Simulation summary

[PBEsol] MgZrNi4 in No. 216: direction-averaged Drude plasma frequency = 2.530 eV, ⟨ρλ⟩ (orientational average) = 22.43 10⁻¹⁶ Ω m², Voigt-Reuss-Hill Poisson ratio ν_VRH = 0.296, polycrystalline longitudinal elastic wave velocity vl = 6.072 km/s, polycrystalline shear wave velocity = 3.267 km/s, θD from the mean sound velocity = 462.3 K
[r2SCAN] Ta2WCN2 in No. 8 (remark: doubtful): direction-averaged Drude plasma frequency = 1.599 eV
[PBEsol] Sr5In in No. 155: direction-averaged Drude plasma frequency = 1.827 eV, Drude ħω_p (ab-plane component) = 1.658 eV, unscreened plasma frequency along c = 2.125 eV, ⟨ρλ⟩ (orientational average) = 28.75 10⁻¹⁶ Ω m², in-plane ρ0 × λ (⊥ c) = 36.27 10⁻¹⁶ Ω m², (ρλ)_c = 20.32 10⁻¹⁶ Ω m²
[PBEsol] InSn2 in No. 58, on the lattice of AuSn2: direction-averaged Drude plasma frequency = 7.258 eV, ⟨ρλ⟩ (orientational average) = 9.195 10⁻¹⁶ Ω m²